DFT results

- tetragonal WSi$_2$ (I4/mmm, #139), $\mathrm{V_{W}}$ center: PBEsol + dilute-defect thermodynamics with r2SCAN vibrations (remark: the same calculation in r2SCAN missed its lab check on diffusion in compounds; may not be converged with the cell's size) lg c$_d$ at thermal equilibrium, 400 °C, stoichiometric material, c$_d$ per lattice site -14.7, log10 c$_{eq}$ (per lattice site) at 400 °C, Si-rich by 0.2 at.% -2.5, log10 c$_{eq}$ (per lattice site) at 400 °C, W-rich by 0.2 at.% -34.3
- tetragonal W$_5$Si$_3$ (I4/mcm, #140), W_Si–Si_i complex, lowest-energy configuration found: PBEsol + dilute-defect thermodynamics with r2SCAN vibrations (remark: not checked against measurements) lg c$_d$ at thermal equilibrium, 400 °C, stoichiometric material, c$_d$ per lattice site -34.8, log10 c$_{eq}$ (per lattice site) at 400 °C, Si-rich by 0.2 at.% -37.0, log10 c$_{eq}$ (per lattice site) at 400 °C, W-rich by 0.2 at.% -33.7